Calculated properties

We ran DFT (PBEsol) on ZnIn2 (Fm-3m) (remark: doubtful) and found that its Fermi velocity averaged over the Fermi surface is 13.77 10⁵ m/s.
We ran DFT (PBE) on hcp Mg (remark: doubtful) and found that its Fermi velocity averaged over the Fermi surface is 9.210 10⁵ m/s.
We ran DFT (PBEsol) on CrB-type CaSi (Cmcm) (at 6 GPa) (remark: doubtful) and found that its Fermi velocity averaged over the Fermi surface is 3.423 10⁵ m/s.
We ran DFT (r2SCAN) on NiCu3 (Pm-3m) (remark: doubtful) and found that its Fermi velocity averaged over the Fermi surface is 4.578 10⁵ m/s.
When ZrAl2 (P6/mmm) is calculated with PW91, the Fermi velocity averaged over the Fermi surface is 6.310 10⁵ m/s.
When hcp Pb is calculated with DFT (r2SCAN) (remark: doubtful), the Fermi velocity averaged over the Fermi surface is 10.81 10⁵ m/s and the structural energy difference ΔE relative to the fcc phase is 18.49 meV/atom.
When KSn (Cmcm) is calculated with DFT (PBEsol) (remark: doubtful), the Fermi velocity averaged over the Fermi surface is 4.428 10⁵ m/s.
When TiTaAg2 (P-6m2) (at the lattice parameters of TiTaCu2) is calculated with r²SCAN+SOC (remark: doubtful), the Fermi velocity averaged over the Fermi surface is 2.893 10⁵ m/s.